| Formula | Space group | System | Functional | Result |
|---|---|---|---|---|
| OsZrAs(10-10) surface | P-62m | thickness t = 5.7 Å | PBEsol | WF 3.91 eV |
| HfCaLi2F8 | I-4 | - | HSE06 | computed maximum bandgap in the neighbourhood of the Fermi energy 9.459 eV; computed energy gap between occupied and unoccupied states 9.459 eV |
| layered perovskite RuSr2O4 | - | P_O defect (next to 1 Ru), 1 out of 20 | r2SCAN | a-axis length 3.873 Å; c-axis length 13.09 Å; mean distance between the dopant and the closest atom 2.230 Å; change in cell volume per atom 3.431 % |
| NaCl-type YSe(001) surface | - | thickness t = 14.2 Å | WC | average DOS within approximately ±0.2 eV of the Fermi level 0.444 states/eV per atom |